formula	space group	theory	result
orthorhombic MgZnSnO4	Imma	DFT-r2SCAN	3d orbital population per Zn atom (occupied states) 10; mean energy of the filled zinc 3d states measured from the valence band edge -3.87 eV; 5s orbital population per Sn atom (occupied states) 0.7; mean energy of the filled tin 5s states measured from the valence band edge -6.10 eV; 5p orbital population per Sn atom (occupied states) 0.9; mean energy of the filled tin 5p states measured from the valence band edge -3.60 eV
Cr2MnGeN	I4/mcm	DFT-r2SCAN	Vzz(N) 1.32 ×10²¹ V/m²; N quadrupolar asymmetry parameter ηQ 0.00; magnitude of CQ(N) 0.652 MHz; max. NQR freq. (N) 0.489 MHz